First-principles data

substitutional Sb at a Si dangling-bond site back-bonded to three N atoms near the SiO2/Si3N4 interface, a-Si3N4 side of interface 1, d = 2.0 Å | HSE06 (remark: one site in one model; the glass itself may hold the carrier; the defect moves or rebonds away from this site; this method missed its lab check) | ε(0/-2) − E_VBM, a-Si3N4 3.74 eV